* TlZnMoF6 (thallium zinc molybdenum fluoride) (Imma): r²SCAN+U average electron effective mass 1.70 m₀
* intermetallic Mg5Au (Cmmm): r2SCAN total DOS at the Fermi energy calculated with SOC 0.30 per eV per atom
* RbNiCrF6 (rubidium nickel chromium fluoride) (P312): r²SCAN+U μ0M 0.080 T
* FeNi2GeO6 (P1): r²SCAN+U maximum spin moment within an atomic sphere 3.91 μB